Cd₃Te₂Se (Cmc2₁, #36); TM; ΔE_mix vs. P63mc CdSe and P63mc CdTe: 3.565 meV/atom